WMo2Ru3 (P-6m2), (11-20) surface, 8.2 Å film / GAM / DOS near E_F (about ±0.2 eV): 0.993 states/eV per atom